r²SCAN gives Na2TiTeO6 [R3] ((0001) in-plane biaxial strain of -2.4%) a strain energy of 13.76 meV per atom and an average in-plane stress (σ_xx + σ_yy)/2 (tensile > 0) of -7.584 GPa.